Simulation summary

| formula | space group | case | functional | remark | result |
|---|---|---|---|---|---|
| tetragonal Ca2YCu2 | P4/mbm, No. 127 | neutral O interstitial, 30-atom cell | PBEsol | - | density of states within about 0.4 eV of the Fermi level 0.722 states/eV per atom |
| triclinic Sc3Pt7Si4 | P-1, No. 2 | - | HISS | - | density of states within about 0.4 eV of the Fermi level 0.262 states/eV per atom |
| cubic TaMoNiAl | F-43m, No. 216 | - | HLE17 | doubtful: the average over energy may be far from the value at the Fermi level itself, and can even change the other way | density of states within about 0.4 eV of the Fermi level 0.662 states/eV per atom |
| tetragonal V4MoAl | P4/mmm, No. 123 | - | PBEsol | doubtful: the average over energy may be far from the value at the Fermi level itself, and can even change the other way | density of states within about 0.4 eV of the Fermi level 0.974 states/eV per atom |
| Ti2Ag | I4/mmm | Cu substituting for Ag, 1 in 9 | HSEsol | - | density of states within about 0.4 eV of the Fermi level 0.406 states/eV per atom |
| hexagonal LaNiGe | P63/mmc, No. 194 | - | PBEsol | - | density of states within about 0.4 eV of the Fermi level 0.912 states/eV per atom |
| orthorhombic InBPAs | Pmm2, No. 25 | neutral P-on-B antisite, 32-atom cell | OFR2 | - | density of states within about 0.4 eV of the Fermi level 0.142 states/eV per atom |
| orthorhombic Ti2CoNiSi2 | Pmc21, No. 26 | neutral Co-on-Ni antisite, 24-atom cell | HSE06 | doubtful: the average over energy may be far from the value at the Fermi level itself, and can even change the other way | density of states within about 0.4 eV of the Fermi level 0.494 states/eV per atom |
| Li3MgW2Pd18 | I4mm | - | PBEsol | - | density of states within about 0.4 eV of the Fermi level 0.797 states/eV per atom; energy of mixing from Mg2WPd9 and Li2WPd9 in the P4/mmm structure 2.682 meV/atom |
| Nb5S2 | P-1 | neutral S interstitial, 28-atom cell | HSEsol | - | density of states within about 0.4 eV of the Fermi level 0.500 states/eV per atom |
| hexagonal NbSe2 | P63/mmc, No. 194 | Re-for-Nb substitution (site 1 of 2), 1 in 12 | GFN1-xTB (tight binding) | doubtful: it relaxed to a cell whose proportions differ from the given one's by over 8% | density of states within about 0.4 eV of the Fermi level 0.958 states/eV per atom |
| tetragonal Pd5AgP | P4/mmm, No. 123 | Pt-for-Ag substitution, 1 in 4 | r2SCAN+SOC | - | density of states within about 0.4 eV of the Fermi level 0.497 states/eV per atom |